RhPd₂Be₂ (I4/mmm)
functional: PBEsol with the coupling to phonons
electronic heat capacity coefficient γel: 9.34 mJ/(mol K²)

CoS (F-43m)
functional: r2SCANh
formation energy per atom: -0.7 eV atom⁻¹
experiment: CoS (α): formation enthalpy -19.8 kcal/mol, or -0.429 eV/atom (298 K)

LiMn₂TaO₆ (R3)
functional: r2SCAN
largest site-resolved magnetic moment: 4.03 μB
magnetic polarization J: 0.22 T
magnetic energy difference ΔE = E_other − EFM (lowest-energy other order): -65 meV per magnetic atom

Tl2Sn2S3 (C2/c)
functional: HSE06
calculated VBM–CBM gap: 1.1 eV

TiSiF6 (R-3)
functional: r2SCAN+U
formation energy per atom: -3.4 eV atom⁻¹

ZnCo(SeO3)2 (Pnn2)
functional: r2SCAN+U
volumetric mass density: 3.88 g cm⁻³
energy relative to competing phases: 71 meV/atom

Mn₄Al (P4₁2₁2)
functional: r2SCAN
formation energy per atom: -0.1 eV atom⁻¹

RhGe2Se6 (P-31m)
functional: r2SCAN
formation energy per atom: -0.3 eV atom⁻¹